Computed values

Within optB88-vdW//rev-vdW-DF2, the reaction SiH2I2* → SiHI2* + H* on Si-terminated PtSi(011) (axes b < a < c) precovered with 10.1 F per nm² (1.58 nm² cell) (remark: the same calculation in rev-vdW-DF2 missed its lab check on clean surfaces' barriers; the layer has a lower arrangement that the search missed; the surface itself rearranges; counts from the reactant's rearranged layer; the top may be too high, as its layer is in a higher form than the reactant's; may include a further rebuilding of the surface; it binds differently on the clean surface) is found to have a transition-state energy relative to that on the clean surface, both referenced to the gas phase of -0.03 eV. Within r2SCAN+rVV10, a 5-atom bismuth cluster on oxygen-covered Mo(110) (1/2 monolayer, three-fold hollows, 2×1) (minimum-energy surface-parallel geometry) (remark: the flat form isn't level) is found to have a d_min(Bi-Bi) in the cluster of 3.01 Å, a closest contact with a surface O atom of 2.34 Å, a sum of the Bader charges of the cluster atoms of 0.55 e, a cluster net spin magnetic moment from Hirshfeld analysis of 0.0 μB and an E_adh, frozen free-cluster reference (positive = bound) of 7.16 eV. Within TASK, H interstitial near SiO2 on both polar faces of Al0.25Ga0.75N (3.6 Å into the a-SiO2 layer from interface 1 with the (0001) metal face of Al0.25Ga0.75N, bonds to 1 O when charged +1, to 1 Si when charged -1) (remark: one site in one model; the defect moves or rebonds away from this site; not converged with the cell's size; its depth differs with its charge; the same calculation in HSE06 missed its lab check) is found to have an E_t − E_v (+1/-1), Al0.25Ga0.75N of 2.58 eV. Within optB88-vdW//rev-vdW-DF2, the reaction N(CH3)2* → CH3NCH2* + H* on Si-terminated Mo3Si(110) precovered with 8.9 C per nm² (1.35 nm² cell) (remark: the same calculation in rev-vdW-DF2 missed its lab check on clean surfaces' barriers; the surface itself rearranges; the barrier may be too high, as the path starts above the reactants' lowest state; the layer rearranges into a higher form than its reference, and a lower one may exist; may include a further rebuilding of the surface) is found to have a forward activation barrier from the adsorbed reactant of 1.60 eV and an activation energy of the reverse reaction from the separately adsorbed products of 1.13 eV. the wet-etch step in which aqueous HF2⁻ and NH4⁺ together break the Ge-Si bond of the SiGe model GeH3-SiH3 (3 extra explicit H2O, [preassociated etchant] = 1 M, direct route, no adduct) was studied in ωB97M-V/SMD//B3LYP-D4 (remark: this method missed its lab check), where its complexation free energy at 25 °C (reactant complex minus separated reactants) equals 32.0 kJ mol⁻¹, its ΔG(separated reactants → TS, 25 °C) for concerted Ge–F formation, Ge–Si cleavage and H transfer equals 161.5 kJ mol⁻¹ and its Gibbs free energy of the product complex relative to the separated reactants at 25 °C equals 12.5 kJ mol⁻¹. Within RPBE//rev-vdW-DF2, the reaction NH3* → NH2* + H* on Ir(211) precovered with 1.6 (Cp) per nm² (1.82 nm² cell) (remark: any barrier to entering the layer is left out) is found to have an E_TS relative to the gas-phase reactant of 0.37 eV. Within HISS, oxygen interstitial close to the amorphous ZrO2/amorphous Al2O3 interface (distance to interface 1 = 0.9 Å, in a-Al2O3, local coordination 2 Al + 1 Zr at q = +2, 3 Al at q = -2) (remark: one site in one model; the defect moves or rebonds away from this site; the same calculation in HSE06 missed its lab check) is found to have a Fermi level above the amorphous ZrO2 VBM at which charge states +2 and 0 have equal formation energy of 1.67 eV. bilayer CdCl2 (antiparallel, AbC AcB stacking) (site order: bottom to top, uppercase = anion) was studied in r2SCAN+rVV10 (remark: not checked against measurements), where its calculated VBM–CBM gap equals 4.4 eV. Within r2SCAN on HSE06 geometries, the Sr_Zr-V_O complex in baddeleyite (ZrO2) (charge +1, spin 1/2, on the O site with 3 Zr at a mean 2.09 Å, about C1 symmetry, nucleus: O with 4 Zr at 2.17 to 2.27 Å, 2.82 Å from the atom with the most spin) (remark: this charge is never the stable one; in a test radical the isotropic part was over 25% off the all-electron value) is found to have a ¹⁷O Fermi contact term of -5.04 MHz and a ¹⁷O dipolar hyperfine coupling T (A∥ = a_iso + 2T) of -4.30 MHz. the gas-phase ion-pair formation e⁻ + Ti(tBu)(OMe)3 → Ti(OMe)3⁻ + tBu⁺ + e⁻ was studied in B2GP-PLYP-D3(BJ)//ωB97X-D3(BJ) (remark: not checked against measurements), where its thermochemical threshold at 0 K equals 8.95 eV. Within r2SCAN+rVV10, the short-circuited Mo(110)/Pca2_1-Hf0.5Zr0.5O2(001)/Mo(110) heterostructure (8 cation planes, ordered alloy film, bcc Mo strained in-plane to the film, monodomain with abrupt interfaces, P from cubic fluorite, up-polarized (bottom to top), one interstitial O between planes 7 and 8 of cations from the bottom, density one per 79 Å², neutral cell, planes numbered from the interface P points away from) (remark: not checked against measurements; the defect may be spread over several sites) is found to have a DOS(E_F) of cation plane 7 of 0.0076 per eV per cation and a DOS(E_F) of cation plane 8 of 0.15 per eV per cation. Within HSE06 on r2SCAN geometries, an O atom (bonded to 1 In and 3 Zn at 1.94 to 2.10 Å) in amorphous In-Zn mixed oxide with a molar In-to-Zn ratio of 5:1 (quenched sample no. 6, free of defects) (remark: such values missed their lab check; a learned potential made the glass) is found to have a C_Q(¹⁷O) of 1.51 MHz.